Calculated properties

low-density amorphous InGaZnO₄ (4.75 g/cm³) with one O atom replaced by N (at an O site originally bonded to Zn at 2.06 Å, In at 2.07 Å, In at 2.09 Å) was studied in HSE06 (relaxed in HSE06) (remark: a learned potential made the glass; not checked against measurements, and a related check on crystals missed; one site in one model), where its effective correlation energy U equals 0.40 eV.